{"compound": "C6H6NO6P", "space_group": "P21, #4", "method": "r²SCAN+rVV10 shifted to the HSE06 gap", "refractive index at long wavelengths": 1.76, "electronic permittivity": 3.11, "refractive index at 589 nm": 1.82, "birefringence at long wavelengths": 0.267, "birefringence at 589 nm": 0.305, "Abbe number": 16}
{"compound": "Na4Cu2S3", "space_group": "I41/a, #88", "method": "r2SCAN", "mean Bader basin volume (Na) [Å³]": 10.1, "mean Bader basin volume (Cu) [Å³]": 22.6, "mean Bader basin volume (S) [Å³]": 38.5}